Simulation summary

[RPBE] regular Zr-O bond near the interface of the (100) face of orthorhombic Hf0.5Zr0.5O2 on amorphous SiO2, 0.6 Å into the orthorhombic Hf0.5Zr0.5O2 from interface 1, total charge 0, reaction: Zr-O + H2O → Zr-OH + H-O (remark: one path at one site in one model; not checked against measurements): reaction energy ΔEr (EFS − EIS) = -0.33 eV
[r²SCAN] regular silicon-silicon bond near the interface of SiO2 on Si0.75Ge0.25(001) biaxially strained to match silicon, 1.6 Å into the Si0.75Ge0.25 from interface 1, total charge 0, reaction: Si-Si + H2S → Si-SH + H-Si (remark: one path at one site in one model; an end point may not be fully relaxed; the reactants have a lower arrangement; the products have a lower arrangement; not checked against measurements): reaction energy ΔEr (EFS − EIS) = 1.05 eV